DFT results

* CsAl₃Si₂F₁₈ [P3m1]: r²SCAN G 23 GPa, Young's modulus 52 GPa
* Cs2NaYBr6 [I4/m], (110) surface: r²SCAN surface energy γ 0.2 J m⁻²
* CaMnGaO4 [Pmc21]: r²SCAN+U formation energy from the elements -2.5 eV/atom
* iridium(II) oxide [P4₂/mmc]: r²SCAN calculated band gap E_g 0.0 eV
* Be₂TaN₃ [Cmc2₁]: r²SCAN incompressibility 169 GPa
* Sr₅Si₂BrF [I4/mcm]: r²SCAN average volume per atom 32 Å³/atom
* U₄Zr₄P₇ [R3m]: r²SCAN net magnetization 0.0 μB per atom
* Fr2O [Fd-3m], (100) surface: r²SCAN+rVV10 ionisation potential from a semi-local functional 2.41 eV, semilocal electron affinity χ = E_vac − E_C 1.30 eV
* (0 1 1)-oriented LuY₄Co₄Al₃ surface [Cmcm]: r²SCAN surface energy γ 1.4 J m⁻²
* Ra₂Ta₂O₇ [Cmcm]: r²SCAN+rVV10 average volume per atom 15 Å³/atom
* RhIr(CN)₄ [I4/m]: r²SCAN+rVV10 mass density 4.62 g/cc, E_compound − E_competing phases 346 meV/atom, cohesive energy E_c 6.02 eV/atom, electronic density of states at the Fermi level N(E_F) 0.31 per eV per atom
* magnesium monosulfide [P4]: r²SCAN net magnetization 0.0 μB per atom